Computed values

When substitutional chromium on the zinc site (CrZn) in GaInO4Zn [R3m] (ordered approximant, q = +2 defect with 2 unpaired e⁻) is calculated with r2SCAN, the displacement of Cr from the lattice site is 0.12 Å.
We ran rev-vdW-DF2 on r2SCAN+rVV10 geometries on the reaction Si-N + NH3 → Si-NH2 + H-N of one molecule with one Si-N bond in amorphous phase of Si2N2O (single bond of length 1.76 Å chosen for a low saddle-point energy, nearest neighbours 2 O and 2 N for the attacked Si and 3 Si for the leaving N, angles to the bond at the latter 116° and 130°) (remark: barely checked against measurements; a learned potential made the glass; probably about 0.2 eV too low, to judge by coupled cluster on molecules) and found that its transition-state energy (relative to the free gas and the empty glass) is 0.64 eV and its activation barrier (from the molecule's lowest state beside the bond) is 0.61 eV.